cubic PdAuY<sub>2</sub> [Fm-3m, no. 225]; DFT-PBEsol; bulk modulus 98 GPa
rhombohedral ordered Mg<sub>0.25</sub>Cd<sub>0.5</sub>Zn<sub>0.25</sub>Te [R3m, no. 160]; DFT-PBEsol; bulk modulus 41 GPa